First-principles data

amorphous InGaO_x (In/Ga = 2/1), O atom (neighbours Ga at 1.89 Å (which has 4 O), In at 2.25 Å (6 O), In at 2.26 Å (6 O), In at 2.36 Å (6 O)), pristine, quenched model 8, 1 eV broadening, energies calibrated against the measured ZnO peak
functional: r2SCAN with half a core hole
remark: such values missed their lab check; a learned potential made the glass
oxygen K-edge photoabsorption onset (defined by σ reaching 0.25 Mb): 532.16 eV
O K-edge XAS intensity-weighted average energy (IWAE, 528–548 eV): 538.13 eV
O K-edge XAS peak position (1st of 2 peaks): 534.4 eV
absorption peak position E_peak at the O K edge (peak 2 of 2): 538.2 eV

a-In–Ga–Zn–O with cation ratio In:Ga:Zn = 2:3:1, O atom (neighbours Zn at 1.92 Å (which has 4 O), Ga at 1.95 Å (4 O), In at 2.19 Å (5 O), In at 2.46 Å (6 O); 2.85 Å from the defect) at an O vacancy (charge 0; the missing O was bonded to 1 In and 2 Ga; nearest metals Ga at 1.6 Å, In at 1.7 Å, Ga at 2.2 Å, Zn at 2.9 Å and In at 3.1 Å), 1 eV broadening, energies calibrated against the measured ZnO peak
functional: r2SCAN with a full core hole
remark: such values missed their lab check; a learned potential made the glass
oxygen K-edge photoabsorption onset (defined by σ reaching 0.25 Mb): 532.02 eV
O K-edge XAS intensity-weighted average energy (IWAE, 528–548 eV): 538.07 eV
O K-edge XAS peak position (1st of 3 peaks): 533.1 eV
absorption peak position E_peak at the O K edge (peak 2 of 3): 536.0 eV
E_peak (O K-edge absorption, peak 3 of 3): 538.7 eV

amorphous GaZnO_x (Ga/Zn = 5/1), O atom (of a hydroxyl; neighbours Ga at 1.91 Å (which has 5 O), Ga at 1.91 Å (6 O); H at 0.971 Å; 0.97 Å from the defect) at interstitial H (charge +1; as a hydroxyl; nearest metals Ga at 2.3 Å, Ga at 2.4 Å, Ga at 2.7 Å, Ga at 2.9 Å and Ga at 3.1 Å), 1 eV broadening, energies calibrated against the measured ZnO peak
functional: LAK with a full core hole on r2SCAN geometries
remark: such values missed their lab check; a learned potential made the glass
oxygen K-edge photoabsorption onset (defined by σ reaching 0.25 Mb): 534.32 eV
O K-edge XAS intensity-weighted average energy (IWAE, 528–548 eV): 539.80 eV
O K-edge XAS peak position (1st of 2 peaks): 536.3 eV
absorption peak position E_peak at the O K edge (peak 2 of 2): 540.8 eV

a-In–Ga–Zn–O with cation ratio In:Ga:Zn = 2:1:1, O atom (neighbours In at 2.10 Å (which has 6 O), Zn at 2.11 Å (4 O), In at 2.13 Å (6 O), In at 2.15 Å (5 O)), pristine, quenched model 7, 1 eV broadening, energies calibrated against the measured ZnO peak
functional: r2SCAN with half a core hole
remark: such values missed their lab check; a learned potential made the glass
oxygen K-edge photoabsorption onset (defined by σ reaching 0.25 Mb): 531.36 eV
O K-edge XAS intensity-weighted average energy (IWAE, 528–548 eV): 538.65 eV
O K-edge XAS peak position (1st of 2 peaks): 534.2 eV
absorption peak position E_peak at the O K edge (peak 2 of 2): 538.3 eV

amorphous GaZnO_x (Ga/Zn = 2/1), O atom (neighbours Ga at 1.89 Å (which has 4 O), Ga at 1.96 Å (5 O), Ga at 2.17 Å (5 O), Ga at 2.18 Å (5 O)), pristine, quenched model 2, 1 eV broadening, energies calibrated against the measured ZnO peak
functional: r2SCAN with a full core hole
remark: such values missed their lab check; a learned potential made the glass
oxygen K-edge photoabsorption onset (defined by σ reaching 0.25 Mb): 532.75 eV
O K-edge XAS intensity-weighted average energy (IWAE, 528–548 eV): 538.64 eV
O K-edge XAS peak position (1st of 3 peaks): 534.7 eV
absorption peak position E_peak at the O K edge (peak 2 of 3): 541.2 eV
E_peak (O K-edge absorption, peak 3 of 3): 546.3 eV

low-density amorphous InGaZnO₄ (5.53 g/cm³), O atom (of a hydroxyl; neighbours Ga at 1.91 Å (which has 4 O), In at 2.08 Å (5 O); H at 0.989 Å; 0.99 Å from the defect) at interstitial H (charge +1; as a hydroxyl; nearest metals Ga at 2.4 Å, Ga at 2.5 Å, In at 2.7 Å, Ga at 2.8 Å and In at 3.5 Å), 1 eV broadening, energies calibrated against the measured ZnO peak
functional: LAK with a full core hole on r2SCAN geometries
remark: such values missed their lab check; a learned potential made the glass
oxygen K-edge photoabsorption onset (defined by σ reaching 0.25 Mb): 533.25 eV
O K-edge XAS intensity-weighted average energy (IWAE, 528–548 eV): 539.59 eV
O K-edge XAS peak position (1st of 2 peaks): 536.4 eV
absorption peak position E_peak at the O K edge (peak 2 of 2): 539.3 eV

a-In–Ga–Zn–O with cation ratio In:Ga:Zn = 3:2:1, O atom (neighbours Ga at 1.83 Å (which has 5 O), In at 2.07 Å (5 O), In at 2.13 Å (6 O)), pristine, quenched model 7, 1 eV broadening, energies calibrated against the measured ZnO peak
functional: LAK with a full core hole on r2SCAN geometries
remark: such values missed their lab check; a learned potential made the glass
oxygen K-edge photoabsorption onset (defined by σ reaching 0.25 Mb): 531.59 eV
O K-edge XAS intensity-weighted average energy (IWAE, 528–548 eV): 538.59 eV
O K-edge XAS peak position (1st of 3 peaks): 534.3 eV
absorption peak position E_peak at the O K edge (peak 2 of 3): 537.8 eV
E_peak (O K-edge absorption, peak 3 of 3): 544.5 eV

amorphous GaZnO_x (Ga/Zn = 1/1), O atom (neighbours Ga at 1.80 Å (which has 4 O), Zn at 1.94 Å (5 O), Zn at 1.96 Å (4 O)), pristine, quenched model 2, 1 eV broadening, energies calibrated against the measured ZnO peak
functional: r2SCAN with a full core hole
remark: such values missed their lab check; a learned potential made the glass
oxygen K-edge photoabsorption onset (defined by σ reaching 0.25 Mb): 532.12 eV
O K-edge XAS intensity-weighted average energy (IWAE, 528–548 eV): 538.77 eV
O K-edge XAS peak position (1st of 3 peaks): 534.0 eV
absorption peak position E_peak at the O K edge (peak 2 of 3): 539.8 eV
E_peak (O K-edge absorption, peak 3 of 3): 542.5 eV

amorphous In-Zn oxide (In:Zn = 1:5), O atom (of a hydroxyl; neighbours Zn at 1.94 Å (which has 4 O), Zn at 2.03 Å (4 O), Zn at 2.26 Å (4 O); H at 0.983 Å; 0.98 Å from the defect) at interstitial H (charge +1; as a hydroxyl; nearest metals Zn at 2.2 Å, Zn at 2.4 Å, Zn at 2.4 Å, Zn at 2.7 Å and In at 2.7 Å), 1 eV broadening, energy scale calibrated to ZnO's measured peak
functional: r2SCAN with a full core hole
remark: such values missed their lab check; a learned potential made the glass; includes a lasting rearrangement of the glass
oxygen K-edge photoabsorption onset (defined by σ reaching 0.25 Mb): 533.24 eV
O K-edge XAS intensity-weighted average energy (IWAE, 528–548 eV): 539.48 eV
O K-edge XAS peak position (1st of 3 peaks): 537.3 eV
absorption peak position E_peak at the O K edge (peak 2 of 3): 538.6 eV
E_peak (O K-edge absorption, peak 3 of 3): 542.0 eV

amorphous In-Ga oxide (In:Ga = 1:2), O atom (neighbours Ga at 1.89 Å (which has 5 O), In at 2.11 Å (5 O), In at 2.14 Å (5 O), In at 2.36 Å (6 O)), defect-free, quenched sample 4, 1 eV broadening, energy scale calibrated to ZnO's measured peak
functional: LAK with a full core hole on r2SCAN geometries
remark: such values missed their lab check; a learned potential made the glass
oxygen K-edge photoabsorption onset (defined by σ reaching 0.25 Mb): 531.79 eV
O K-edge XAS intensity-weighted average energy (IWAE, 528–548 eV): 538.78 eV
O K-edge XAS peak position (1st of 3 peaks): 533.3 eV
absorption peak position E_peak at the O K edge (peak 2 of 3): 540.7 eV
E_peak (O K-edge absorption, peak 3 of 3): 545.1 eV

a-In–Ga–Zn–O with cation ratio In:Ga:Zn = 2:1:3, O atom (neighbours Ga at 1.83 Å (which has 4 O), Zn at 1.91 Å (4 O), In at 2.08 Å (5 O)), pristine, quenched model 3, 1 eV broadening, energies calibrated against the measured ZnO peak
functional: r2SCAN with half a core hole
remark: such values missed their lab check; a learned potential made the glass
oxygen K-edge photoabsorption onset (defined by σ reaching 0.25 Mb): 531.96 eV
O K-edge XAS intensity-weighted average energy (IWAE, 528–548 eV): 538.85 eV
O K-edge XAS peak position (1st of 4 peaks): 535.4 eV
absorption peak position E_peak at the O K edge (peak 2 of 4): 538.4 eV
E_peak (O K-edge absorption, peak 3 of 4): 542.2 eV
position of the 4th of 4 absorption peaks at the O K edge: 544.2 eV